First-principles data

Task: estimate the HSE result for V6Au(10-10) surface (#148) (thickness t = 12.9 Å).
Answer: vacuum work function 4.28 eV

Task: estimate the GGA-PBEsol result for Rh2NiGe(110) surface (#225) (thickness t = 4.2 Å).
Answer: density of states N(E) averaged over approximately EF ± 0.2 eV 1.414 states/eV per atom and largest on-site spin moment 0.792 μB